Compound; System; Functional; Remark; Log10 of the forward rate constant in s⁻¹ (200 °C); Log10 of the forward rate constant in s⁻¹ (300 °C); Log10 of the forward rate constant in s⁻¹ (400 °C); Log10 of the backward rate constant in s⁻¹ (300 °C, per site at unit coverages)
surface reaction HCOOH* → CHOH* + O* on the (211) face of iridium at an initial methylcyclopentadienyl (MeCp) coverage of 1.6 nm⁻²; 1.82 nm² cell; harmonic transition-state theory on r2SCAN+rVV10//rev-vdW-DF2; the same calculation in rev-vdW-DF2 missed its lab check on clean surfaces' barriers; 6.1; 7.2; 8.0; 1.2